Task: estimate the r2SCAN result for F_i in low-density a-InGaZnO4 (ρ = 5.24 g/cm³) (site where it relaxes to a fluoride ion in the -1 charge state, F coordinated to Zn (2.05 Å) and In (2.19 Å), Fermi level at the CBM, relative to ½F2) (remark: a learned potential made the glass; not checked against measurements; one site in one model).
Answer: E_form, charge state -1 -3.29 eV

Task: estimate the r2SCAN+rVV10//rev-vdW-DF2 result for SiH2Cl adsorbed on Si-terminated CoSi2(111) precovered with 0.7 iPr-dad per nm² (1.49 nm² cell, iPr-dad: 1,4-diisopropyl-1,4-diazabutadiene) (remark: the same calculation in rev-vdW-DF2 missed its lab check on clean surfaces).
Answer: formation energy w.r.t. SiH4(g) + HCl(g) + H2(g) -2.08 eV

Q: What does HISS give for interstitial O in amorphous Ga-Zn oxide (Ga:Zn = 1:2) (at a site where it rests at charge 0 as a peroxide ion, with O bonded to Zn at 1.96 Å, Ga at 1.98 Å, and O bonded to Ga at 1.89 Å, Zn at 2.08 Å, Fermi level at the conduction band minimum, against ½O2) (remark: a learned potential made the glass; not checked against measurements, and a related check on crystals missed; a single hole may be bound too weakly; one site in one model)?
A: The E_form, charge state -1 is -0.65 eV.

Task: estimate the r2SCAN result for a vacant arsenic site near the boundary between the Al2O3 overlayer and gallium-terminated GaAs(001) (7.6 Å into the GaAs from interface 1, the upper cation-terminated (001) face of GaAs against Al2O3, at a site bonded to 4 Ga, Fermi level at the VBM of GaAs, against grey As) (remark: one site in one model; the defect moves or rebonds away from this site; not converged with the cell's size; not checked against measurements).
Answer: E_form(q = -2) 4.93 eV and E_form(q = -3) 5.45 eV

Q: What does HSE06 give for amorphous SnO2 containing an H_i defect (averaged over sites, EF = CBM, ½H2 reference) (remark: a learned potential made the glass; not checked against measurements)?
A: The E_form, charge state +1 is -1.50 eV and the defect formation energy ΔEf(q = -1) with q = -1 limited to hydride geometries is 1.60 eV.

Q: What does rev-vdW-DF2 give for CHOH/Ir(211) precovered with hfac at a density of 1.6 nm⁻² (1.82 nm² cell, hfac: hexafluoroacetylacetonate) (remark: this method missed its lab check on clean surfaces)?
A: The formation energy w.r.t. CH4(g) + H2O(g) + H2(g) is 0.39 eV.

Task: estimate the HSE06 (relaxed in HSE06) result for V_O in amorphous Ga-Sn-Zn-O (Ga:Sn:Zn = 1:2:4 at. ratio) (averaged over sites, EF = CBM, ½O2 reference) (remark: a learned potential made the glass; not checked against measurements; some of its traps are shallow in r2SCAN, and may ionise in a larger cell).
Answer: E_form, charge state 0 3.38 eV

Task: estimate the HISS result for a vacancy on the Si site near the interface of the HfO2/SiO2 layers on Si(110) (4.4 Å into the Si from interface 4, the lower (110) face of Si against SiO2, at a site bonded to 4 Si, Fermi level at the VBM of Si, against Si) (remark: one site in one model; a nearby site is lower; a lower state of another sort isn't counted; a broken-symmetry spin state; not checked against measurements).
Answer: E_form(q = 0) 4.19 eV

Q: What does HSE06 give for a vacant oxygen site near the boundary between the HfO2 overlayer and gallium-terminated GaAs(001) (3.5 Å into the amorphous HfO2 from interface 2, the lower cation-terminated (001) face of GaAs against HfO2, at a site bonded to 2 Hf, Fermi level at the VBM of GaAs, against O2 molecules) (remark: one site in one model; includes a wider rearrangement of the stack; the defect moves or rebonds away from this site; a lower structure may be missing; not checked against measurements)?
A: The E_form(q = +2) is 1.74 eV.

Q: What does RPBE//rev-vdW-DF2 give for SiH3SiHSiH3* on Si-terminated IrSi(011) (b < a < c) at a preadsorbed F coverage of 5.1 nm⁻² (slab cell with a surface area of 1.57 nm²) (remark: the same calculation in rev-vdW-DF2 missed its lab check on clean surfaces; a bond is so stretched that an adsorbate may be little more than its pieces; an adsorbed state may be short-lived)?
A: The formation energy ΔEf with respect to gaseous SiH4 and H2 is -0.55 eV.

Task: estimate the rev-vdW-DF2 result for SiH3SiH2 on the Si-terminated (10-12) surface of TaSi2 precovered with 7.9 Br/nm² (slab cell with a surface area of 1.53 nm²) (remark: this method missed its lab check on clean surfaces; the surface itself rearranges; an adsorbed state may be short-lived; the layer has a lower arrangement that the search missed; may include a further rebuilding of the surface).
Answer: formation energy ΔEf with respect to gaseous SiH4 and H2 0.59 eV

Task: estimate the r2SCAN+rVV10//rev-vdW-DF2 result for SiH2Cl adsorption on NiSi(111) terminated by both Ni and Si, bearing 1.9 preadsorbed ethylcyclopentadienyl ligands per nm² (slab cell with a surface area of 1.54 nm²) (remark: the same calculation in rev-vdW-DF2 missed its lab check on clean surfaces).
Answer: formation energy w.r.t. SiH4(g) + HCl(g) + H2(g) -1.91 eV